Q: What does DFT-PBE give for the (100) face of orthorhombic Ba-Sr-Bi compound Ba3SrBi2 (Immm, No. 71) (thickness t = 5.3 Å)?
A: The ionization energy is 2.13 eV.

Task: estimate the DFT-PBEsol result for a sheet of trigonal NbSSe (P-3m1, No. 164) (layer number N = 1).
Answer: density of states within about 0.2 eV of the Fermi level 0.887 states/eV per atom

Task: estimate the DFT-PBEsol result for monoclinic SnPbPBr (P2/m, No. 10).
Answer: mean distance from Br to its 6 nearest neighbours 3.226 Å

Q: What does PBE+D3(BJ) give for monoclinic In2Ga2Se3Te (Pm, No. 6)?
A: The bulk modulus is 27 GPa.

Q: What does DFT-PBE give for the (010) surface of Co4Pd (Immm) (3.5 Å film)?
A: The net magnetic moment is 1.57 μB/atom.

Q: What does PBEsol+D3(BJ) give for the (110) face of chalcopyrite silver aluminium sulfide (thickness t = 9.9 Å)?
A: The ionization energy is 6.06 eV.

Q: What does PBEsol+D3(BJ) give for trigonal AgSbI4 (P3m1, No. 156) (remark: doubtful: the average over energy may be far from the value at the Fermi level itself, and can even change the other way)?
A: The density of states within about 0.4 eV of the Fermi level is 0.435 states/eV per atom.

Task: estimate the DFT (LDA) result for the (110) face of L10 CoNi (thickness t = 6.9 Å).
Answer: density of states within about 0.2 eV of the Fermi level 1.380 states/eV per atom, spin polarisation near the Fermi level -73.05 % and largest spin moment on one atom 1.818 μB